Pd2 Sb2 Sr1, thin (100)-oriented layer, around 14 angstroms thick, outermost palladium swapped out for platinum
functional: DFT-HSE06
computed E_gap: 0.00 eV